{"compound": "amorphous InGaZnO4 of low density (4.75 g/cm³)", "system": "Ga atom (bonded to 4 O; 3.20 Å from the defect) at interstitial H (charge -1; as H on metal; nearest metals In at 1.9 Å, In at 2.1 Å, In at 2.8 Å, In at 2.8 Å and Zn at 2.9 Å)", "method": "DFT-r2SCAN", "remark": "not checked against measurements; a learned potential made the glass; the structure isn't a minimum in HSE06; usually not the lowest form at this charge; without the cell's charged background, about 0.2 eV higher per unit of positive charge; with the core hole its sign may differ", "initial-state gallium 1s core-electron binding energy minus its mean value in the film without defects [eV]": -0.28, "initial-state chemical shift of the Ga 1s XPS binding energy from the same atom's defect-free value [eV]": -0.11}